* amorphous In-Ga-Zn oxide (In:Ga:Zn = 1:4:1), O atom (bonded to 2 Ga and 1 Zn; 2.98 Å from the defect) (the lower in shift of 2 such) at an O vacancy holding one H (charge +1; as H on metal; the missing O was bonded to 2 Ga and 1 Zn; nearest metals Ga at 1.9 Å, Ga at 1.9 Å, Zn at 2.3 Å, Zn at 3.6 Å and Zn at 3.7 Å): r2SCAN (remark: not checked against measurements; a learned potential made the glass; without the cell's charged background, about 0.2 eV higher per unit of positive charge; with the core hole its sign may differ) O 1s BE shift (initial state only) vs. mean O BE of the defect-free film 0.16 eV, initial-state oxygen 1s core-electron binding energy minus that of the same atom without the defect 0.08 eV
* amorphous ternary oxide containing indium and zinc in a mole ratio of 1 to 5, O atom (bonded to 2 In and 2 Zn; 3.11 Å from the defect) at interstitial H (charge -1; as H on metal; nearest metals Zn at 1.6 Å, In at 1.9 Å, Zn at 2.2 Å, Zn at 3.1 Å and In at 3.2 Å): r2SCAN (remark: not checked against measurements; a learned potential made the glass; usually not the lowest form at this charge; includes a lasting rearrangement of the glass; without the cell's charged background, about 0.2 eV higher per unit of positive charge; with the core hole its sign may differ) O 1s BE shift (initial state only) vs. mean O BE of the defect-free film 0.12 eV, initial-state oxygen 1s core-electron binding energy minus that of the same atom without the defect 0.00 eV
* amorphous ternary oxide containing indium and zinc in a mole ratio of 5 to 1, O atom (bonded to 2 In and 1 Zn; 2.98 Å from the defect) at interstitial H (charge +1; as a hydroxyl; nearest metals In at 2.5 Å, In at 2.6 Å, In at 2.7 Å, In at 2.8 Å and In at 3.2 Å): r2SCAN (remark: not checked against measurements; a learned potential made the glass; without the cell's charged background, about 0.2 eV higher per unit of positive charge; with the core hole its sign may differ) O 1s BE shift (initial state only) vs. mean O BE of the defect-free film -0.13 eV, initial-state oxygen 1s core-electron binding energy minus that of the same atom without the defect -0.13 eV
* amorphous In-Ga oxide (In:Ga = 2:1), O atom (bonded to 1 In and 2 Ga; 2.92 Å from the defect) at an O vacancy (charge 0; the missing O was bonded to 2 In and 2 Ga; nearest metals Ga at 1.6 Å, Ga at 1.7 Å, In at 2.6 Å, In at 2.8 Å and Ga at 3.4 Å): r2SCAN (remark: not checked against measurements; a learned potential made the glass; includes a lasting rearrangement of the glass; with the core hole its sign may differ) O 1s BE shift (initial state only) vs. mean O BE of the defect-free film 0.17 eV, initial-state oxygen 1s core-electron binding energy minus that of the same atom without the defect -0.17 eV
* amorphous multicomponent oxide with In, Ga and Zn cations in a mole ratio of 2:3:1, O atom (bonded to 1 In, 1 Ga and 1 Zn; 2.83 Å from the defect) at an O vacancy holding one H (charge +1; as H on metal; the missing O was bonded to 2 In and 1 Ga; nearest metals Ga at 1.9 Å, In at 1.9 Å, In at 2.5 Å, Ga at 2.9 Å and Zn at 3.0 Å): r2SCAN (remark: not checked against measurements; a learned potential made the glass; without the cell's charged background, about 0.2 eV higher per unit of positive charge; with the core hole its sign may differ) O 1s BE shift (initial state only) vs. mean O BE of the defect-free film -0.08 eV, initial-state oxygen 1s core-electron binding energy minus that of the same atom without the defect 0.27 eV
* amorphous ternary oxide containing indium and gallium in a mole ratio of 1 to 5, O atom (bonded to 1 In and 2 Ga; 3.60 Å from the defect) at interstitial H (charge -1; as H on metal; nearest metals In at 1.7 Å, Ga at 2.3 Å, Ga at 2.7 Å, Ga at 2.9 Å and Ga at 3.0 Å): r2SCAN (remark: not checked against measurements; a learned potential made the glass; usually not the lowest form at this charge; includes a lasting rearrangement of the glass; without the cell's charged background, about 0.2 eV higher per unit of positive charge; with the core hole its sign may differ) O 1s BE shift (initial state only) vs. mean O BE of the defect-free film 0.09 eV, initial-state oxygen 1s core-electron binding energy minus that of the same atom without the defect 0.11 eV
* amorphous ternary oxide containing indium and gallium in a mole ratio of 1 to 2, O atom (of a hydroxyl; neighbours Ga at 1.98 Å (which has 5 O), In at 2.16 Å (6 O), In at 2.51 Å (7 O); H at 1.002 Å; 1.0 Å from the defect) at interstitial H (charge +1; as a hydroxyl; nearest metals Ga at 2.3 Å, Ga at 2.4 Å, In at 2.5 Å, Ga at 3.0 Å and In at 3.0 Å): r2SCAN (remark: not checked against measurements; a learned potential made the glass; without the cell's charged background, about 0.2 eV higher per unit of positive charge; with the core hole its sign may differ) O 1s BE shift (initial state only) vs. mean O BE of the defect-free film 0.40 eV, initial-state oxygen 1s core-electron binding energy minus that of the same atom without the defect 1.20 eV
* amorphous ternary oxide containing gallium and zinc in a mole ratio of 1 to 1, O atom (bonded to 2 Ga and 1 Zn; 2.82 Å from the defect) at an O vacancy holding one H (charge -1; as H on metal; the missing O was bonded to 1 Ga and 2 Zn; nearest metals Ga at 1.7 Å, Zn at 2.0 Å, Zn at 2.3 Å, Zn at 2.8 Å and Ga at 3.6 Å): r2SCAN (remark: not checked against measurements; a learned potential made the glass; it may ionize in a larger cell; metals trap two of the electrons; without the cell's charged background, about 0.2 eV higher per unit of positive charge; with the core hole its sign may differ) O 1s BE shift (initial state only) vs. mean O BE of the defect-free film -0.13 eV, initial-state oxygen 1s core-electron binding energy minus that of the same atom without the defect 0.00 eV
* Ga2O3 with an amorphous structure, O atom (bonded to 3 Ga; 3.95 Å from the defect) at an O vacancy with one H 3.0 Å away (charge -1; as H on metal; the missing O was bonded to 3 Ga; the metals nearest to the vacant site are Ga at 1.0 Å, Ga at 1.8 Å, Ga at 2.5 Å, Ga at 3.0 Å and Ga at 3.2 Å): r2SCAN (remark: not checked against measurements; a learned potential made the glass; metals trap two of the electrons; includes a lasting rearrangement of the glass; without the cell's charged background, about 0.2 eV higher per unit of positive charge; with the core hole its sign may differ) O 1s BE shift (initial state only) vs. mean O BE of the defect-free film 0.06 eV, initial-state oxygen 1s core-electron binding energy minus that of the same atom without the defect 0.19 eV
* amorphous In-Zn oxide (In:Zn = 1:2), O atom (bonded to 4 Zn; 2.78 Å from the defect) at interstitial H (charge -1; as H on metal; nearest metals Zn at 1.6 Å, In at 1.9 Å, Zn at 2.1 Å, Zn at 2.6 Å and Zn at 3.2 Å): r2SCAN (remark: not checked against measurements; a learned potential made the glass; usually not the lowest form at this charge; without the cell's charged background, about 0.2 eV higher per unit of positive charge; with the core hole its sign may differ) O 1s BE shift (initial state only) vs. mean O BE of the defect-free film -0.33 eV, initial-state oxygen 1s core-electron binding energy minus that of the same atom without the defect -0.13 eV
* InGaZnO4 with an amorphous structure, O atom (bonded to 2 In, 1 Ga and 1 Zn; 3.43 Å from the defect) at an O vacancy with one H 4.0 Å away (charge -1; as H on metal; the missing O was bonded to 1 In, 1 Ga and 1 Zn; the metals nearest to the vacant site are Ga at 1.4 Å, In at 1.7 Å, Zn at 2.2 Å, Zn at 3.3 Å and In at 3.5 Å): r2SCAN (remark: not checked against measurements; a learned potential made the glass; metals trap two of the electrons, and in HSE06 such forms are almost never as stable as charge +1; without the cell's charged background, about 0.2 eV higher per unit of positive charge; with the core hole its sign may differ) O 1s BE shift (initial state only) vs. mean O BE of the defect-free film 0.21 eV, initial-state oxygen 1s core-electron binding energy minus that of the same atom without the defect -0.27 eV
* amorphous multicomponent oxide with In, Ga and Zn cations in a mole ratio of 2:1:1, O atom (bonded to 2 In and 1 Zn; 3.59 Å from the defect) at an O vacancy holding one H (charge -1; as H on metal; the missing O was bonded to 1 In, 1 Ga and 1 Zn; nearest metals Ga at 1.5 Å, In at 1.8 Å, Zn at 2.1 Å, In at 3.6 Å and In at 3.6 Å): r2SCAN (remark: not checked against measurements; a learned potential made the glass; it may ionize in a larger cell; metals trap two of the electrons, and in HSE06 such forms are almost never as stable as charge +1; without the cell's charged background, about 0.2 eV higher per unit of positive charge; with the core hole its sign may differ) O 1s BE shift (initial state only) vs. mean O BE of the defect-free film -0.36 eV, initial-state oxygen 1s core-electron binding energy minus that of the same atom without the defect -0.13 eV
* amorphous In-Ga-Zn oxide (In:Ga:Zn = 4:1:1), O atom (bonded to 3 Ga; to 1 In and 3 Ga without the defect; 2.68 Å from the defect) at interstitial H (charge -1; as a hydroxyl; nearest metals In at 2.6 Å, In at 2.7 Å, In at 2.7 Å, In at 2.7 Å and In at 2.7 Å): r2SCAN (remark: not checked against measurements; a learned potential made the glass; the structure isn't a minimum in HSE06; it may ionize in a larger cell; metals trap two of the electrons, and in HSE06 such forms are almost never as stable as charge +1; without the cell's charged background, about 0.2 eV higher per unit of positive charge; with the core hole its sign may differ) O 1s BE shift (initial state only) vs. mean O BE of the defect-free film 0.60 eV, initial-state oxygen 1s core-electron binding energy minus that of the same atom without the defect -0.20 eV
* amorphous ternary oxide containing indium and zinc in a mole ratio of 2 to 1, O atom (bonded to 3 In and 1 Zn; 3.19 Å from the defect) at an O vacancy (charge +2; the missing O was bonded to 2 In and 2 Zn; nearest metals Zn at 2.0 Å, In at 2.2 Å, Zn at 2.3 Å, In at 2.4 Å and In at 3.6 Å): r2SCAN (remark: not checked against measurements; a learned potential made the glass; includes a lasting rearrangement of the glass; without the cell's charged background, about 0.2 eV higher per unit of positive charge; with the core hole its sign may differ) O 1s BE shift (initial state only) vs. mean O BE of the defect-free film 0.17 eV, initial-state oxygen 1s core-electron binding energy minus that of the same atom without the defect 0.17 eV
* amorphous ternary oxide containing gallium and zinc in a mole ratio of 2 to 1, O atom (bonded to 3 Ga and 1 Zn; to 2 Ga and 1 Zn without the defect; 3.02 Å from the defect) at an O vacancy with one H 2.6 Å away (charge -1; as H on metal; the missing O was bonded to 3 Ga; the metals nearest to the vacant site are Ga at 1.4 Å, Ga at 1.6 Å, Ga at 2.2 Å, Ga at 3.4 Å and Zn at 3.4 Å): r2SCAN (remark: not checked against measurements; a learned potential made the glass; metals trap two of the electrons; without the cell's charged background, about 0.2 eV higher per unit of positive charge; with the core hole its sign may differ) O 1s BE shift (initial state only) vs. mean O BE of the defect-free film 1.16 eV, initial-state oxygen 1s core-electron binding energy minus that of the same atom without the defect 0.28 eV
* amorphous ternary oxide containing indium and zinc in a mole ratio of 1 to 3, O atom (bonded to 1 In and 3 Zn; 2.73 Å from the defect) at interstitial H (charge +1; as a hydroxyl; nearest metals Zn at 2.4 Å, Zn at 2.4 Å, Zn at 2.6 Å, In at 2.6 Å and In at 2.9 Å): r2SCAN (remark: not checked against measurements; a learned potential made the glass; without the cell's charged background, about 0.2 eV higher per unit of positive charge; with the core hole its sign may differ) O 1s BE shift (initial state only) vs. mean O BE of the defect-free film 0.38 eV, initial-state oxygen 1s core-electron binding energy minus that of the same atom without the defect 0.04 eV
* amorphous multicomponent oxide with In, Ga and Zn cations in a mole ratio of 1:2:1, O atom (bonded to 2 In and 1 Ga; 3.72 Å from the defect) at an O vacancy holding two H (charge +2; as one H on metal and a hydroxyl; the missing O was bonded to 2 In, 1 Ga and 1 Zn; nearest metals Zn at 2.0 Å, In at 2.2 Å, In at 2.3 Å, Ga at 2.5 Å and In at 3.4 Å): r2SCAN (remark: not checked against measurements; a learned potential made the glass; without the cell's charged background, about 0.2 eV higher per unit of positive charge; with the core hole its sign may differ) O 1s BE shift (initial state only) vs. mean O BE of the defect-free film 0.58 eV, initial-state oxygen 1s core-electron binding energy minus that of the same atom without the defect 0.23 eV
* amorphous Ga-Zn oxide (Ga:Zn = 1:2), O atom (of a hydroxyl; neighbours Zn at 2.05 Å (which has 3 O), Zn at 2.08 Å (5 O), Zn at 2.16 Å (5 O); H at 0.968 Å; 0.97 Å from the defect) at interstitial H (charge -1; as a hydroxyl; nearest metals Zn at 2.2 Å, Zn at 2.4 Å, Zn at 2.4 Å, Zn at 2.4 Å and Zn at 2.7 Å): r2SCAN (remark: not checked against measurements; a learned potential made the glass; metals trap two of the electrons, and in HSE06 such forms are almost never as stable as charge +1; includes a lasting rearrangement of the glass; without the cell's charged background, about 0.2 eV higher per unit of positive charge; with the core hole its sign may differ) O 1s BE shift (initial state only) vs. mean O BE of the defect-free film 0.67 eV, initial-state oxygen 1s core-electron binding energy minus that of the same atom without the defect 0.78 eV
* amorphous ternary oxide containing gallium and zinc in a mole ratio of 1 to 5, O atom (bonded to 4 Zn; 3.55 Å from the defect) at interstitial H (charge -1; as H on metal; nearest metals Zn at 1.7 Å, Zn at 2.0 Å, Zn at 2.4 Å, Zn at 2.5 Å and Zn at 2.9 Å): r2SCAN (remark: not checked against measurements; a learned potential made the glass; usually not the lowest form at this charge; without the cell's charged background, about 0.2 eV higher per unit of positive charge; with the core hole its sign may differ) O 1s BE shift (initial state only) vs. mean O BE of the defect-free film -0.45 eV, initial-state oxygen 1s core-electron binding energy minus that of the same atom without the defect -0.01 eV
* amorphous multicomponent oxide with In, Ga and Zn cations in a mole ratio of 1:3:2, O atom (bonded to 1 In, 1 Ga and 2 Zn; 2.93 Å from the defect) at an O vacancy (charge 0; the missing O was bonded to 1 In and 2 Ga; nearest metals Ga at 1.6 Å, Ga at 1.8 Å, In at 2.5 Å, Ga at 3.0 Å and Zn at 3.2 Å): r2SCAN (remark: not checked against measurements; a learned potential made the glass; with the core hole its sign may differ) O 1s BE shift (initial state only) vs. mean O BE of the defect-free film 0.60 eV, initial-state oxygen 1s core-electron binding energy minus that of the same atom without the defect 0.27 eV
* amorphous multicomponent oxide with In, Ga and Zn cations in a mole ratio of 1:1:2, O atom (bonded to 1 Ga and 2 Zn; 3.35 Å from the defect) at interstitial H (charge -1; as a hydroxyl; nearest metals Ga at 2.3 Å, Ga at 2.4 Å, In at 2.8 Å, In at 2.8 Å and Zn at 2.9 Å): r2SCAN (remark: not checked against measurements; a learned potential made the glass; it may ionize in a larger cell; metals trap two of the electrons, and in HSE06 such forms are almost never as stable as charge +1; includes a lasting rearrangement of the glass; without the cell's charged background, about 0.2 eV higher per unit of positive charge; with the core hole its sign may differ) O 1s BE shift (initial state only) vs. mean O BE of the defect-free film -0.37 eV, initial-state oxygen 1s core-electron binding energy minus that of the same atom without the defect -0.07 eV
* amorphous Ga-Zn oxide (Ga:Zn = 5:1), O atom (bonded to 3 Ga; 2.71 Å from the defect) at an O vacancy with one H 2.4 Å away (charge -1; as H on metal; the missing O was bonded to 2 Ga and 1 Zn; the metals nearest to the vacant site are Ga at 1.5 Å, Zn at 1.7 Å, Ga at 2.1 Å, Ga at 2.6 Å and Ga at 2.9 Å): r2SCAN (remark: not checked against measurements; a learned potential made the glass; metals trap two of the electrons; without the cell's charged background, about 0.2 eV higher per unit of positive charge; with the core hole its sign may differ) O 1s BE shift (initial state only) vs. mean O BE of the defect-free film 0.72 eV, initial-state oxygen 1s core-electron binding energy minus that of the same atom without the defect 0.41 eV
* amorphous multicomponent oxide with In, Ga and Zn cations in a mole ratio of 2:1:3, O atom (neighbours Zn at 1.86 Å (which has 3 O), Zn at 1.97 Å (4 O), Zn at 2.05 Å (3 O), Zn at 2.07 Å (4 O); 2.51 Å from the defect) at an O vacancy holding two H (charge 0; as two H on metals; the missing O was bonded to 2 In and 2 Zn; nearest metals In at 2.2 Å, In at 2.2 Å, Zn at 2.4 Å, Zn at 3.1 Å and Zn at 3.1 Å): r2SCAN (remark: not checked against measurements; a learned potential made the glass; with the core hole its sign may differ) O 1s BE shift (initial state only) vs. mean O BE of the defect-free film -0.17 eV, initial-state oxygen 1s core-electron binding energy minus that of the same atom without the defect -0.52 eV
* amorphous multicomponent oxide with In, Ga and Zn cations in a mole ratio of 3:2:1, O atom (bonded to 1 In and 2 Zn; 3.78 Å from the defect) at interstitial H (charge +1; as a hydroxyl; nearest metals Ga at 2.4 Å, Zn at 2.4 Å, Zn at 2.6 Å, In at 2.6 Å and In at 2.7 Å): r2SCAN (remark: not checked against measurements; a learned potential made the glass; without the cell's charged background, about 0.2 eV higher per unit of positive charge; with the core hole its sign may differ) O 1s BE shift (initial state only) vs. mean O BE of the defect-free film -0.28 eV, initial-state oxygen 1s core-electron binding energy minus that of the same atom without the defect 0.01 eV
* amorphous multicomponent oxide with In, Ga and Zn cations in a mole ratio of 10:1:1, O atom (bonded to 4 In; 3.94 Å from the defect) at an O vacancy holding one H (charge -1; as H on metal; the missing O was bonded to 4 In; nearest metals In at 2.0 Å, In at 2.4 Å, Zn at 2.6 Å, In at 2.8 Å and In at 2.8 Å): r2SCAN (remark: not checked against measurements; a learned potential made the glass; it may ionize in a larger cell; metals trap two of the electrons, and in HSE06 such forms are almost never as stable as charge +1; includes a lasting rearrangement of the glass; without the cell's charged background, about 0.2 eV higher per unit of positive charge; with the core hole its sign may differ) O 1s BE shift (initial state only) vs. mean O BE of the defect-free film 0.21 eV, initial-state oxygen 1s core-electron binding energy minus that of the same atom without the defect 0.13 eV
* amorphous multicomponent oxide with In, Ga and Zn cations in a mole ratio of 3:1:1, O atom (of a hydroxyl; neighbours Zn at 1.94 Å (which has 4 O), In at 2.29 Å (5 O), In at 2.33 Å (6 O); H at 0.969 Å; 0.97 Å from the defect) at interstitial H (charge +1; as a hydroxyl; nearest metals Zn at 2.3 Å, Zn at 2.5 Å, In at 2.6 Å, In at 2.8 Å and In at 2.8 Å): r2SCAN (remark: not checked against measurements; a learned potential made the glass; includes a lasting rearrangement of the glass; without the cell's charged background, about 0.2 eV higher per unit of positive charge; with the core hole its sign may differ) O 1s BE shift (initial state only) vs. mean O BE of the defect-free film 0.50 eV, initial-state oxygen 1s core-electron binding energy minus that of the same atom without the defect 0.02 eV
* amorphous ternary oxide containing indium and gallium in a mole ratio of 1 to 1, O atom (bonded to 2 In and 2 Ga; 3.28 Å from the defect) at interstitial H (charge -1; as a hydroxyl; nearest metals Ga at 2.3 Å, Ga at 2.6 Å, In at 2.6 Å, In at 2.9 Å and Ga at 3.1 Å): r2SCAN (remark: not checked against measurements; a learned potential made the glass; metals trap two of the electrons, and in HSE06 such forms are almost never as stable as charge +1; includes a lasting rearrangement of the glass; without the cell's charged background, about 0.2 eV higher per unit of positive charge; with the core hole its sign may differ) O 1s BE shift (initial state only) vs. mean O BE of the defect-free film -0.28 eV, initial-state oxygen 1s core-electron binding energy minus that of the same atom without the defect 0.17 eV